formula  space group  system  theory  remark  base-10 logarithm of the number of vacancies per host atom needed to bind half of the bromine atoms at 100 °C  base-10 logarithm of the number of vacancies per host atom needed to bind half of the bromine atoms at 400 °C  base-10 logarithm of the number of vacancies per host atom needed to bind half of the bromine atoms at 800 °C
Al2Pt  #225  V_Pt–Br complex  r²SCAN  not checked against measurements; the lowest interstitial has a host atom off its site, which may take a high barrier to reach; in the undisturbed crystal it would dissolve less, bind to vacancies much more strongly and perhaps move faster  -32.7  -18.1  -11.3
MoN  #62  V_N–Br complex  PBEsol on rescaled r2SCAN geometries  not checked against measurements; the small cell strains the interstitial, raising its energy  -54.4  -30.1  -18.9
NZr  #225  V_N–Br complex  r²SCAN  not checked against measurements; the small cell strains the interstitial, raising its energy  -79.0  -43.5  -27.1
AlRu  #221  V_Ru–Br complex  r²SCAN  not checked against measurements; the small cell strains the interstitial, raising its energy  -71.6  -40.2  -25.7
NTi2  #136  V_N–Br complex  RPBE on rescaled r2SCAN geometries  not checked against measurements  -23.9  -13.0  -7.9
SiTi  #62  V_Si–Br complex  r2SCAN+rVV10 on rescaled r2SCAN geometries  not checked against measurements; the lowest interstitial has a host atom off its site, which may take a high barrier to reach; in the undisturbed crystal it would dissolve less, bind to vacancies more strongly and perhaps move faster; the small cell strains the interstitial, raising its energy  -88.5  -49.0  -30.7